formula  space group  case  theory  remark  net magnetic moment [μB/atom]
Cs₄RhO₄  C2/m  -  mBEEF  -  0.33
Mg₂MnSe₃  Imm2  (100) face, slab thickness = 6.3 Å  HSE06  not the ground state  0.83
GdS2  P21/c  (001) surface, 11.6 Å film  HSE06  -  2.33
Pt₄Ni  I4/m  -  HSE06  doubtful: the run may have ended in a false, metastable or unconverged electronic or spin state  0.54
Li₂TlMnBr₆  P1̄  (100) face, slab thickness = 10.4 Å  LDA  -  0.40
UPt₃  P6₃/mmc  -  r2SCAN-L  -  0.06
CoAg₂Cu₃  P3̄m1  (101̄0) face, slab thickness = 4.6 Å  PBEsol  -  0.30
Co3Ni2  R-3m  (11-20) surface, 3.7 Å film  r2SCAN  -  1.50
Fe4Pd3Pt2  Imm2  -  HISS  doubtful: the cells may differ in a second way, such as a distortion that only some of them made, so their differences needn't come from the stated change  1.65
OsO2Cl2  I4/mmm  sheet, 2 layers  HISS  doubtful  0.22
Tb₂Fe₂CSi₂  C2/m  (010) face, slab thickness = 7.8 Å  PBEsol  -  1.82
Cs4IrSO3  Cm  -  r2SCAN  -  0.11